Computed values

Q: What does MS0 give for Ga3 In2 P3 Te3 [Pmm2]?
A: The heat of formation is -0.30 eV/atom.

In the lab, BaWO4 (I41/a) shows a formation enthalpy of -402 kcal/mol (298 K).
Q: What does LDA give for scheelite-type barium tungsten oxide [I4$_{1}$/a]?
A: The heat of formation is -2.95 eV/atom.